Computed values

the reaction RuH(PF3)2* → Ru(PF3)2* + H* on Al/Ru-terminated RuAl(110)
functional: RPBE//rev-vdW-DF2
remark: the saddle has no imaginary mode on a rigid slab
activation energy from the adsorbed reactant: 0.00 eV